Calculated properties

When Mo7 W24 Zr1 (Fm-3m, cubic) is calculated with r2SCAN, the magnetic moment is 0.00 μ_B/atom.
When Bi1 O1 S2 Sb1 (P4/nmm, tetragonal) is calculated with r2SCAN+D4, the mean atomic volume is 20.8 Å³ per atom.
When Cd4 Hg1 Se5 (P3m1, trigonal) is calculated with r2SCAN+rVV10, the mean atomic volume is 28.5 Å³ per atom.
We ran r2SCAN+rVV10 on O1 S1 Zn2 (I-42d, tetragonal) and found that its magnetic moment is 0.00 μ_B/atom.
When Fe at the Al position in Al1 Ga3 N4 (Pm, monoclinic) is calculated with the study of a defect (r2SCAN, against HSE06's band edges), the defect formation energy (DFE) with E_F at the center of the band gap, under defect-favoring growth conditions is 1.47 eV.
When interstitial Mg in Hf1 Nb1 O4 (I4₁md, tetragonal) is calculated with r2SCAN (remark: with one Nb atom pushed out of its site), the intercalation voltage for one added Mg atom is 0.30 V and the volume change on inserting one Mg atom is 4.7 Å^3.
When Hf3Ni2Si3 (Cmcm) is calculated with LDA, the B_0 is 191 GPa.
When Bi2 Se5 Sr2 (Pnma, orthorhombic) is calculated with r2SCAN+rVV10, the G is 15 GPa and the Young's modulus E is 40 GPa.
When InRuO4 (P21/c) is calculated with r2SCAN+rVV10, the mean atomic volume is 11.6 Å³ per atom.
We ran r2SCAN+rVV10 on C2 Cs1 O6 Pr1 (P-1, triclinic) and found that its enthalpy of formation is -2.33 eV per atom.
When Cd4 Cu8 Se8 Sn3 Ta1 Te8 (Imm2, orthorhombic) is calculated with r2SCAN+rVV10, the maximum local magnetic moment is 0.46 μB, the magnetic polarization J is 0.00 T and the energy advantage of parallel spin alignment over the best alternative arrangement is -19 meV per magnetic atom.
When a neutral missing Cd atom in Cd9 Pd4 Y11 (Cmmm, orthorhombic) (Cd-rich) is calculated with r2SCAN, the defect formation energy is 1.74 eV.
We ran r2SCAN on the (114) surface of Sm3Cu4Sn4 (Immm) and found that its γ_surf is 1.12 J/m2.
We ran r2SCAN+U on Ni8ScB15O32 (P1) and found that its B_0 is 197 GPa.
We ran r2SCAN on Mo5 Ti1 (C2/m, monoclinic) and found that its magnetic moment is 0.00 μ_B/atom.
We ran HSE06 on Cu2 Se2 Sn1 Te2 Zn1 (P1, triclinic) and found that its calculated energy band gap is 0.76 eV.